Computed values

GGA-PBEsol predicts that fluorine at the Σ7 (321)[-111] symmetric tilt grain boundary in body-centered cubic molybdenum (one solute atom per 0.93 nm²) (remark: only its sign in r2SCAN was checked against measurements) has a ΔW_sep per solute atom (Rice-Wang), solute at the most stable site of either fracture surface, negative for embrittlement of -3.32 eV.